With r2SCAN ΔSCF on r2SCAN+rVV10 geometries, we obtain for a surface Zn atom (bonded to 5 O; 1.1 Å below the surface's top heavy atom; one of 6 alike) of hydroxylated wurtzite ZnO(0001), with 5.6 bridging OH per nm² (remark: the slab has an unscreened polarization field; the slab's own field lowers the top's lines by roughly 0.2 eV against the substrate's) a Zn 2p3/2 BE shift from the substrate signal of 0.46 eV and an initial-state contribution to the Zn 2p3/2 core-level shift relative to the substrate peak of 0.10 eV.

With HSE06 ΔSCF on r2SCAN+rVV10 geometries, we obtain for a surface Zn atom (bonded to 3 O, and to O of the adsorbate; 1.6 Å below the adsorbate-free surface's top heavy atom) beside intact adsorbed iPrOH on bare, unpassivated amorphous InGaZnO4 (adsorption density 0.86 nm⁻²) (remark: its lab check passed, but had no case like this; one small patch, and a learned potential made the glass) a Zn 2p3/2 BE shift from the substrate signal of 0.31 eV.